With HSE06 ΔSCF on r2SCAN geometries, we obtain for an O atom (neighbours Ga at 1.85 Å (which has 3 O), Ga at 1.92 Å (4 O), Ga at 2.05 Å (5 O); 2.36 Å from the defect) at an O vacancy holding one H (charge +1; as H on metal; the missing O was bonded to 3 Ga; nearest metals Ga at 1.7 Å, Ga at 2.1 Å, Ga at 2.2 Å, Ga at 3.4 Å and Ga at 3.6 Å) in amorphous indium gallium oxide with an atomic In:Ga ratio of 1:5 (remark: not checked against measurements; a learned potential made the glass; the structure isn't a minimum in HSE06; without the cell's charged background, about 0.2 eV higher per unit of positive charge) a core-level O 1s binding-energy shift (relative to its element's mean in the defect-free film) of 0.36 eV.
Calculations on substitutional F at the O site in low-density amorphous InGaZnO4 (ρ = 5.24 g/cm³) (at an O site originally bonded to Zn at 2.00 Å, In at 2.04 Å, In at 2.05 Å) with HSE06 (relaxed in HSE06) (remark: a learned potential made the glass; not checked against measurements; one site in one model) yield a Fermi level, counted upwards from the conduction band minimum, at which the ion takes two electrons and parts into a neutral O vacancy and a distant ion (charge +1) of 0.30 eV.
With ωB97M-V/SMD//B3LYP-D4, we obtain for the splitting of the germanium model compound Ge(GeH3)(OH)F-GeH3 at the Ge-Ge bond by the OH⁻ anion in water (3 further explicit waters, etchant at 1 mol/L, associative path) (remark: this method missed its lab check; the change with temperature is unreliable; ωB97M-V's barriers for Ge and SiGe are far above those from measured etch rates) a Gibbs energy barrier at 80 °C (largest rise from the reactants or any minimum reached first) of 80.3 kJ/mol and a log10 of the Eyring rate per bond in s⁻¹ (80 °C, 1 mol/L of etchant) of 1.0.
Calculations on Y,P-codoped polar orthorhombic HfO2 (Pca2₁) with 6.25% Y and 6.25% P on the cation sites (stress-free, one quasi-random Hf28Y2P2O64 cell, lowest unconstrained path found for polarization reversal in 32 formula units) with GGA-PBEsol (remark: not checked against measurements; the path passes a structure below both polar states) yield a switching barrier of 13.3 meV per formula unit.
Calculations on the V_Si–He complex in Pd2Si (P-62m, no. 189) (the lowest of the inequivalent Si sites) with RPBE on rescaled r2SCAN geometries (remark: not checked against measurements) yield a log10 of the vacancies per host atom needed to trap half of the He (100 °C) of -13.5, a log10 of the vacancies per host atom needed to trap half of the He (400 °C) of -7.9 and a log10 of the vacancies per host atom needed to trap half of the He (800 °C) of -5.3.
With r2SCAN+rVV10, we obtain for the band of the antisymmetric Cu-O stretch of O bonded to three Cu (2 modes per cell) at the reacting site after the step MoO2Cl2 → MoOCl2* + O* on bare Cu(111) (0.9 nm² cell) (remark: the product may have lower forms) a mean length of the stretching bonds of 1.872 Å and a Cartesian force constant between the bond's two atoms (along the bond) of 9.3 eV/Å².
Calculations on SiH3N(CH3)2(ads) → N(CH3)2(ads) + SiH3(ads) on Si-terminated MoSi2(112) (tetragonal phase) precovered with 1.8×10¹⁴ C6H6 per cm² (1.65 nm² cell) with harmonic transition-state theory on r2SCAN+rVV10//rev-vdW-DF2 (remark: the same calculation in rev-vdW-DF2 missed its lab check on clean surfaces' barriers; an adsorbed state may be short-lived; the barrier may be too high, as the path starts above the reactants' lowest state; the surface itself rearranges; may be too fast, as any rise to the separated fragments isn't counted) yield a log10 of the forward rate constant in s⁻¹ (200 °C) of 1.3, a log10 of the forward rate constant in s⁻¹ (300 °C) of 3.4 and a log10 of the forward rate constant in s⁻¹ (400 °C) of 4.8.
With HISS + one-dimensional multiphonon theory with HSE06 coupling, we obtain for Al-site Os in wurtzite AlN (P63mc, no. 186) (net spin 1 μB at charge +2 and 0 μB at charge +1) (remark: from an extrapolated curve; such values missed their lab check badly, and real capture can be far faster) a direct multiphonon capture cross-section at 300 K (hole capture at charge +1) of 7e-24 cm².
With HSE06 on r2SCAN geometries, we obtain for a Zn atom (with a share of the trapped electrons; neighbours O at 1.99, 2.00 and 2.06 Å; nearest metal Ga at 2.56 Å; 4.32 Å from the defect) at interstitial H (charge -1; as a hydroxyl; nearest metals Ga at 2.4 Å, Ga at 2.4 Å, Ga at 2.7 Å, Zn at 2.8 Å and Ga at 3.1 Å) in amorphous gallium zinc oxide with an atomic Ga:Zn ratio of 2:1 (remark: such values missed their lab check; a learned potential made the glass; metals trap two of the electrons; includes a lasting rearrangement of the glass; the sign means little, as η is near 1) a quadrupole coupling C_Q of ⁶⁷Zn of -13.4 MHz and a field-gradient asymmetry η of 0.92.
Calculations on silver interstitial in amorphous Ni60Nb40 (relaxed from the largest voids, mean over sites) with r²SCAN (remark: this method missed its lab check; a learned potential made the glass; other atoms move most in some hops; single hops understate the barrier to diffusion) yield a barrier of the easiest single hop of 1.70 eV.
With HSE, we obtain for a Ga vacancy near the interface of Al2O3 on As-terminated In0.5Ga0.5As(001) (8.4 Å into the In0.5Ga0.5As from interface 2, the lower As-terminated (001) face of In0.5Ga0.5As against Al2O3, at a site bonded to 4 As) (remark: one site in one model) a net spin moment (charge state -1) of 2 μB, a shortest distance across the vacancy, As-As (charge state -1) of 3.66 Å and a largest Hirshfeld spin of one atom, on As (charge state -1) of 0.57 μB.
Calculations on Ti on Mo's site next to a vacancy of S in 2H-MoS2 (P63/mmc) (2H polytype, at the measured lattice, charge -2, atom: Mo with 5 S at 2.37 to 2.40 Å, 2.4 Å from the defect) with r²SCAN (remark: the vacancy's electrons may be shared out unevenly) yield a Bader charge of Mo (ground state) of 1.00 e and a change in the Bader charge of Mo (from the perfect crystal) of -0.24 e.
With HSE, we obtain for Au on Si's site near the interface of pseudomorphic Si0.75Ge0.25 on Si(001) (2.0 Å into the Si from interface 1, at a site bonded to 4 Si) (remark: one site in one model) a net spin moment (charge state -2) of 1 μB, a length of the Au atom's shortest bond, to Si (charge state -2) of 2.373 Å, an intrinsic atomic orbital (IAO) charge of the Au atom (charge state -2) of 0.63 e and a largest Hirshfeld spin of one atom, on Au (charge state -2) of 0.20 μB.
With r2SCAN+rVV10//rev-vdW-DF2, we obtain for the reaction Al(CH3)2Cl* → Al(CH3)Cl* + CH3* on Al-terminated Al3Ta(110) precovered with 3.6 N(CH3)2 per nm² (1.4 nm² cell) (remark: the same calculation in rev-vdW-DF2 missed its lab check on clean surfaces' barriers; the layer rearranges into a higher form than its reference, and a lower one may exist) an activation barrier from the adsorbed reactant of 0.70 eV and an energy of the transition state relative to the gas-phase reactant of -0.26 eV.
With DD-PBE0 on HSE06 geometries, we obtain for S on O's site next to interstitial O in α-quartz SiO2 (P3221) (charge +1, spin 1/2, about C1 symmetry, nucleus: S with 1 O at 1.57 Å and 1 Si at 2.17 Å, part of the defect and with the most spin) (remark: the isotropic part lacks core polarization) an isotropic ³³S hyperfine coupling a of 28.5 MHz and an axial ³³S hyperfine coupling b (A∥ = a + 2b) of 79.5 MHz.
With optB88-vdW//rev-vdW-DF2, we obtain for Mo(CO)6* + O* → Mo(CO)5* + CO2* on Mo(321) predosed to 10.8 O per nm² (1.67 nm² cell) (remark: the same calculation in rev-vdW-DF2 missed its lab check on clean surfaces' barriers; an adsorbed state may be short-lived; the barrier may be too high, as the path starts above the reactants' lowest state) an activation barrier from the separately adsorbed reactants of 3.96 eV.
With ωB97M-V//ωB97X-D3(BJ), we obtain for the gas-phase dissociation CrCp(CO)(NO)⁺ → CrCp(CO)⁺ + NO (remark: not checked against measurements; a ground state's spin is unsure; spin-contaminated) a dissociation energy at 0 K of 1.29 eV.
With r2SCAN with half a core hole, we obtain for an O atom (neighbours Zn at 1.93 Å (which has 4 O), Zn at 1.96 Å (5 O), Zn at 1.99 Å (4 O), Zn at 2.06 Å (4 O)) in amorphous In-Ga-Zn oxide (In:Ga:Zn = 2:1:3) (defect-free, quenched sample 5, 1 eV broadening, energy scale calibrated to ZnO's measured peak) (remark: not checked against measurements; a learned potential made the glass) a peak cross-section of the O K-edge absorption (1st of 2 peaks) of 1.39 Mb and a peak cross-section of the O K-edge absorption (2nd of 2 peaks) of 0.46 Mb.
With binary-encounter-Bethe (BEB) theory on G0W0 levels//ωB97X-D3(BJ), we obtain for gaseous NbPhCl4 (name: tetrachloro(phenyl)niobium) (remark: not checked against measurements) a total electron-impact ionization cross section at 10 eV of 0.153 Å², a total electron-impact ionization cross section at 12 eV of 1.20 Å², a total electron-impact ionization cross section at 15 eV of 5.21 Å², a total electron-impact ionization cross section at 20 eV of 12.8 Å², a total electron-impact ionization cross section at 30 eV of 23.1 Å² and a total electron-impact ionization cross section at 50 eV of 30.9 Å².
With HSE06-D3(BJ)//r2SCAN+rVV10, we obtain for the reaction SiH3CH3(g) → SiH2CH3* + H* (dissociative adsorption) at the two atoms of one dimer (bare Si and bare Si) on clean Si(001)-(2×1) surface, εxx = εyy = +1.5% (2.44 nm² cell) (remark: not checked against measurements) an adsorption energy before reaction (negative if bound) of -0.75 eV.
Calculations on CHCCHCHCC adsorbed on Al-terminated D023-ZrAl3(110) with optB88-vdW//rev-vdW-DF2 (remark: the same calculation in rev-vdW-DF2 missed its lab check) yield a formation energy (against CH4(g) and H2(g)) of 7.63 eV.
With r²SCAN, we obtain for N-site Pd in MoN (Pnma, no. 62) a Bader charge of Pd of -0.78 e, a magnetic moment of Pd of 0 μB, a relaxation volume of 13.4 Å³, a shortest Pd-Mo distance of 2.39 Å and a shortest Pd-N distance of 2.83 Å.
Calculations on the etch step *Ge + *OH + HCl(g) → *Ge-Cl + H2O(g) (HCl turning OH into H2O; once the site has reacted with 1 HCl) on bare GeO2 rutile (110) (1.07 nm² cell) with RPBE//r2SCAN+rVV10 (remark: not checked against measurements; a better way to the gas may need less; sensitive to the slab's thickness) yield an overall barrier (largest rise from any state to a later one, desorption included) of 1.27 eV.
Calculations on a complex of Al-site Be and Al-site Si in B3 AlAs (charge 0, Cs symmetry, local vibrational mode: the 3rd highest of 3) with r²SCAN (remark: may lie within the host's longitudinal optical band) yield an isotope shift of the harmonic wavenumber (³⁰Si in place of ²⁸Si at the defect's Si) of -0.7 cm-1.